DFT results

| Crystal | Space group | Case | Theory | Remark | Result |
|---|---|---|---|---|---|
| Zr$_{2}$Si$_{3}$Ge | C2, no. 5 | (100) slab, slab thickness = 9.0 Å | DFT-PBE | - | γ$_{surf}$ 1.52 J/m^2 |
| bcc tungsten | - | (110) slab, slab thickness = 6.8 Å | WC | - | near-Fermi-level density of states (DOS, window half-width ≈ 0.2 eV) 0.917 states/eV per atom |
| BiSb$_{3}$SeTe$_{5}$ | P1, no. 1 | - | revPBE+D3(BJ) | - | calculated band gap E$_{g}$ 0.00 eV |
| cristobalite-type boron arsenate | - | (100) slab, slab thickness = 4.5 Å | PBE+D3 | - | E$_{vac}$ − E$_{VBM}$ 6.25 eV |
| ScGaAl$_{2}$Se$_{6}$ | R3, no. 146 | point defect $\mathrm{Ga_{Al}}^{0}$ (site 1 of 2), 40-atom cell, chemical potentials of the pure elements | PET-MAD-S 1.6 (machine-learned potential) | - | formation energy 1.12 eV |
| Mo$_{2}$S$_{3}$Se | P2$_{1}$/m, no. 11 | two-dimensional structure, 1-layer-thick film | DFT (LDA) | doubtful | EA 4.62 eV |
| VNbO$_{4}$ | Imm2, no. 44 | - | PET-OMat-S (machine-learned potential) | - | volume per atom 19.0 A^3/atom |
| hafnium germanate (HfGeO$_{4}$) | Cmmm, no. 65 | point defect $\mathrm{O_{i}}^{0}$, 24-atom cell, chemical potentials of the pure elements | vdW-DF-cx | doubtful: it includes the strain energy of another functional's geometry | formation energy 0.92 eV |
| NaLiBa2Ca4N2 | Amm2 | - | DFT-r2SCAN | doubtful: it includes the strain energy of another functional's geometry | formation energy -0.44 eV/atom |
| silver (Ag) | Fm$\bar{3}$m, no. 225 | - | DFT-PBE | - | near-Fermi-level density of states (DOS, window half-width ≈ 0.4 eV) 0.291 states/eV per atom |
| PdNi$_{2}$ | Immm, no. 71 | (010) slab, slab thickness = 8.8 Å | DFT-PBEsol | - | vacuum work function 5.05 eV |
| strontium subnitride (Sr$_{2}$N) | R$\bar{3}$m, no. 166 | (11$\bar{2}$0) slab, slab thickness = 3.9 Å | DFT-PBE | - | average nearest-neighbor distance 2.364 Å; film thickness (nucleus to nucleus) 2.103 Å; min. internuclear distance 2.364 Å |